First-principles data

amorphous TiSi2O6 network, reaction Ti-O + NH3 → Ti-NH2 + H-O of one molecule with one Ti-O bond, single site chosen for a low-energy product: bond length 2.18 Å, Ti under attack bound to 6 O, departing O bound to 3 Ti with angles of 92° and 98° to that bond | rev-vdW-DF2 on r2SCAN+rVV10 geometries (remark: not checked against measurements; a learned potential made the glass; other bonds change too; the search is unsure in glasses with a metal) | energy of the pre-reaction complex relative to the gas-phase molecule and the bare glass: -0.77 eV
amorphous CaMgSi2O6 network, reaction Mg-O + NH3 → Mg-NH2 + H-O of one molecule with one Mg-O bond, at one 2.1 Å bond picked for a low transition state, with the attacked Mg bonded to 5 O, and the leaving O to 1 Si, 2 Mg and 1 Ca at angles of 94°, 96° and 163° to the bond | r2SCAN+rVV10 (remark: not checked against measurements; a learned potential made the glass; other bonds change too; the search is unsure in glasses with a metal) | energy of the pre-reaction complex relative to the gas-phase molecule and the bare glass: -0.48 eV
amorphous HfSiO4 network, reaction Si-O + NH3 → Si-NH2 + H-O of one molecule with one Si-O bond, for cleavage of one 1.59 Å bond chosen for its low final-state energy, with attack on Si bound to 4 O and the leaving O bridging 1 Si and 1 Hf at 103° | r2SCAN+rVV10 (remark: not checked against measurements; a learned potential made the glass; the search is unsure in glasses with a metal) | energy of the pre-reaction complex relative to the gas-phase molecule and the bare glass: -0.43 eV
densified SiO2 glass, reaction Si-O + NH3 → Si-NH2 + H-O of one molecule with one Si-O bond, attack on Si bonded to 4 O, cleaving one typical 1.62 Å bond to O that bridges 2 Si at 125° | rev-vdW-DF2 on r2SCAN+rVV10 geometries (remark: not checked against measurements; the glass is a bond-switching model; other bonds change too) | energy of the pre-reaction complex relative to the gas-phase molecule and the bare glass: 1.01 eV